When PdRu6 in #166 is calculated with HSE, the theoretical band gap is 0.00 eV.

We ran AM05 on MgAu2Ga in #194 and found that its theoretical band gap is 0.00 eV.

We ran GW (G₀W₀@PBEsol) on ordered In0.875Ga0.125Se0.5S0.5 in #156 (pressurized to 2 GPa) and found that its theoretical band gap is 1.29 eV.

We ran TPSS on orthorhombic NiGe in #62 (+2% equibiaxial strain in (001)) and found that its theoretical band gap is 0.00 eV.

When HfNbCoGe2 in C2/m (+1% biaxial strain in the (001) plane) is calculated with r²SCAN, the theoretical band gap is 0.00 eV.

We ran DD-r2SCANH on C2H3N in #14 and found that its theoretical band gap is 10.92 eV.

We ran r²SCAN on YSc3Sb3Te in #74 and found that its theoretical band gap is 0.00 eV.

We ran v2-sregTM on Cr6IrRh in Pm-3 (+2% biaxial strain in the (001) plane, other dimensions held) and found that its theoretical band gap is 0.00 eV.

When Nb in Fd-3m is calculated with HSE, the theoretical band gap is 0.00 eV. Experiment gives Nb (Im-3m) a band gap of 0 eV (a metal, no gap).

When Nb2PbC in #194 is calculated with GGA-PBEsol, the theoretical band gap is 0.00 eV.

We ran PBEsol+DMFT on Ba2Pd3P3 in #71 and found that its theoretical band gap is 0.00 eV.

When InGa2Sc3N6 in #38 is calculated with LDA, the theoretical band gap is 0.29 eV.

When LuScMn4C4 in #22 (ε_biax = +3.6% in the (001) plane, all other strains zero) is calculated with HSE, the theoretical band gap is 0.00 eV.

We ran r²SCAN on a sheet of ScSbSe3 and found that its theoretical band gap is 1.39 eV.

We ran evGW0@r2SCAN on PbHg2ZnTe4 in #160 and found that its theoretical band gap is 0.78 eV.

We ran HSE on Ba3CaCo2O8 in P-3m1 (remark: not the ground state) and found that its theoretical band gap is 2.81 eV.

We ran r2SCANh on MgSnPAs in #24 and found that its theoretical band gap is 1.85 eV.

When YS in P63/mmc (started as NiAs type) is calculated with r²SCAN, the theoretical band gap is 0.00 eV. As measured, YS (Fm-3m) has a band gap of 0 eV (a metal, no gap).

We ran GLLB-SC on Ga2F3 in C2/m and found that its theoretical band gap is 3.26 eV.

We ran HSE on KTlPb2Br6 in R3 and found that its theoretical band gap is 3.18 eV.

When WB4 in #71 ([100], [010] shear strain component = +1.12%) is calculated with HISS+SOC, the theoretical band gap is 0.00 eV.

We ran GGA-PBEsol on SmCo3B2 in #191 (under uniaxial strain of -2.4% in the [0001] direction) and found that its theoretical band gap is 0.00 eV.

We ran GGA-PBEsol on MgTi3Ru4 in R-3m (+2% biaxial strain in the (0001) plane, other dimensions held) and found that its theoretical band gap is 0.00 eV.

We ran HSE on La3RhSe2 in #139 and found that its theoretical band gap is 0.00 eV.